Calculated properties

OH-terminated α-cristobalite SiO2(101) with 4.9 single Si-OH groups per nm², band of the symmetric C-H stretch of CH3 bonded to N (2 modes per cell) at the reacting site after the step O-Hf(C5H5)(NMe2)2* → O-HfH(C5H5)(NMe2)* + MeN=CH2 (earlier: HfCp(NMe2)3 binds at O-H and loses NMe2 as HNMe2), supercell cross-section 1.6 nm² by r2SCAN+rVV10 (remark: the product may have lower forms) → mean bond distance of the stretching bonds 1.099 angstrom, k_∥ (Cartesian, interatomic, along the bond) 28.1 eV/Å²
otherwise H-covered Si(001)-2×1, band of the symmetric Ge-H stretch of GeH3 bonded to Ge (one mode per cell) at the reacting site before the step GeH3* → GeH* + H2(g) (at the two atoms of one dimer (Ge-GeH3 and Ge-H)), 2.4 nm² cell by PBEsol → mean bond distance of the stretching bonds 1.536 angstrom